OH-terminated α-cristobalite SiO2(101), 4.9 single SiOH/nm², reaction O-SiPh(OMe)2* + H2O → O-Si(OH)(OMe)2* + C6H6 (co-reactant's ligand exchange; following O-H* + SiPh(OMe)3 → O-SiPh(OMe)2* + MeOH; the grafted Si is bonded to one O of the surface), 1.63 nm² supercell by transition-state theory on ωB97M-V//r2SCAN+rVV10 with a CCSD(T) cluster correction (remark: r2SCAN+rVV10 missed its lab check on barriers) -> log10(rate/s⁻¹) per free site from the gas at 1 Torr, 100 °C -20.8, log10(rate/s⁻¹) per free site from the gas at 1 Torr, 200 °C -16.1, log10(rate/s⁻¹) per free site from the gas at 1 Torr, 300 °C -13.0, log10(rate/s⁻¹) per free site from the gas at 1 Torr, 400 °C -10.8, lg(k/s⁻¹), adsorbed state → TS, at 100 °C -18.2, lg(k/s⁻¹), adsorbed state → TS, at 200 °C -11.6
adsorbate-free Si(100)-p(2×2) with tilted Si–Si dimers, etch step PF3(g) → F (on 1 Si) + PF2 (on 1 Si) (PF3 breaking its P-F bond), cell area 1.18 nm² by transition-state theory on HSE06-D3(BJ)//r2SCAN+rVV10 (remark: not checked against measurements; a higher saddle may lie on the way) -> log10(r/s⁻¹) for barrier crossing per vacant site from the gas at 1 Torr and 250 °C 3.8, log10(r/s⁻¹) for barrier crossing per vacant site from the gas at 1 Torr and 600 °C 3.1, log₁₀[k(25 °C)/s⁻¹] for reaction from the adsorbed complex 1.7, log₁₀[k(250 °C)/s⁻¹] for reaction from the adsorbed complex 6.6, log₁₀[k(600 °C)/s⁻¹] for reaction from the adsorbed complex 9.3
clean Si0.5Ge0.5(001)-2×1, strained to the lattice of Si (−2.0%), reaction AsH3(g) → AsH2* + H* (dissociative adsorption) at the two atoms of one dimer (bare Si and bare Si), 2.36 nm² cell by transition-state theory on HSE06-D3(BJ)//r2SCAN+rVV10 (remark: r2SCAN+rVV10 missed its lab check on barriers; one random arrangement of the alloy) -> log10(rate/s⁻¹) per free site from the gas at 1 Torr, 800 °C 4.4, log10(rate/s⁻¹) per free site from the gas at 1 Torr, 1000 °C 4.1, lg(k/s⁻¹), adsorbed state → TS, at 400 °C 6.8, lg(k/s⁻¹), adsorbed state → TS, at 600 °C 8.1, lg(k/s⁻¹), adsorbed state → TS, at 800 °C 9.0, lg(k/s⁻¹), adsorbed state → TS, at 1000 °C 9.5
hydroxylated monoclinic HfO2(001), with 7.6 bridging OH per nm², reaction O-H* + ZnEt2 → O-ZnEt* + C2H6 (first ligand exchange), 1.06 nm² cell by transition-state theory on ωB97M-V//r2SCAN+rVV10 (remark: r2SCAN+rVV10 missed its lab check on barriers) -> log10(rate/s⁻¹) per free site from the gas at 1 Torr, 300 °C 4.3, log10(rate/s⁻¹) per free site from the gas at 1 Torr, 400 °C 3.6, lg(k/s⁻¹), adsorbed state → TS, at 100 °C 4.0, lg(k/s⁻¹), adsorbed state → TS, at 200 °C 5.8, lg(k/s⁻¹), adsorbed state → TS, at 300 °C 7.0, lg(k/s⁻¹), adsorbed state → TS, at 400 °C 7.8